tetragonal Pb$_4$CGe$_3$ (P$\bar{4}$m2) (+3% biaxial strain parallel to (001), zero out-of-plane strain) was studied in DFT (LDA), where its DOS within ~0.2 eV of E$_F$ equals 0.282 states/eV per atom.